First-principles data

Calculations on VSrLiF6 (P-31c) (element: Li) with r2SCAN+U yield a computed electronic band gap of the fully Li-deintercalated structure of 1.51 eV.
With HSE06, we obtain for PdAgF3 (Pm-3m) a computed band gap of 2.06 eV.
With r2SCANh, we obtain for ordered In0.5Ga0.5Te (C2/m) a computed band gap of 1.11 eV.
Calculations on Tc3Pa3Th4 (P63mc) with r2SCAN yield a B_0 of 85 GPa.
With r2SCAN, we obtain for Lu2NiSi3 (C2221) a magnetization M of 0.00 μ_B/atom.
Calculations on YLiSe2 (P63mc) with PBE yield a ΔH_f of -1.71 eV per atom.
With PBE, we obtain for BiPt2La2 (P4/mbm) a crystal density of 11.28 g cm⁻³, a cohesive energy of 5.50 eV per atom and a D(E_F) of 0.56 per eV per atom.
With PBE, we obtain for ordered Ga0.5Al0.5N (P3m1) a magnetization M of 0.00 μ_B/atom.
With r2SCAN, we obtain for Os3U2Si (P63/mmc) (remark: the magnetic order is undecided) a maximum local moment m_max of 1.30 Bohr magnetons, a volume magnetization μ_0M of 0.30 T, a magnitude of the spin polarization at the Fermi level of 32 % and an E(lowest non-FM order) − E(FM) of 4 meV per magnetic atom.
With r2SCAN+rVV10, we obtain for GaCd2CuTe4 (I-42m) a crystal density of 5.89 g cm⁻³, an energy above the convex hull of competing phases of 24 meV per atom and a cohesive energy of 2.87 eV per atom.
Calculations on YCuZnP2 (P3m1) with r2SCAN+rVV10 yield a magnetization M of 0.00 μ_B/atom.
Calculations on Au2La (P6/mmm) with PBE yield a B_0 of 76 GPa.
With r2SCAN+rVV10, we obtain for BaCu2O3 (Cmmm) a magnetization M of 0.00 μ_B/atom.
Calculations on Cs2FeO3 (Cmcm) with r2SCAN+U yield an atomic volume of 19.3 Å³ per atom.
Calculations on IrLu3Ca6 (P63/mmc) with r2SCAN yield a magnetization M of 0.19 μ_B/atom.
Calculations on SrPtSb-type PtBaAs (no spin) with r2SCAN+rVV10 yield a ΔH_f of -1.12 eV per atom.
When NbPrBa2O6 (Fm-3m) is measured, the density is 6.462 g/cm³. Calculations on NbPrBa2O6 (R-3) with r2SCAN yield a crystal density of 6.25 g cm⁻³ and an energy above the convex hull of competing phases of -19 meV per atom.
Calculations on BaTl3Cl5 (P4/nmm) with an optimally tuned hybrid (PBE-based) yield a SR exact-exchange weight from optimal tuning of 40.9 % and a WF spread Ω for the orbital used to tune the hybrid of 1.89 Å².
Calculations on ZnRb2O2 (Ibam) with HSE06 yield a computed band gap of 3.57 eV.
Calculations on ZnMnSc (P4122) with r2SCAN yield a ΔH_f of -0.29 eV per atom.
Calculations on U2PtC2 (I4/mmm) with r2SCAN+rVV10 yield a magnetization M of 0.63 μ_B/atom.
With r2SCAN, we obtain for ZnNi2Fe2B4 (Immm) a magnetization M of 0.44 μ_B/atom.
With PBE, we obtain for Ir3Lu5 (P63/mcm) a shear elastic modulus of 35.2 GPa and an E of 94 GPa.
With PBE, we obtain for Al2YLaO6 (Pmn21) an atomic volume of 10.9 Å³ per atom.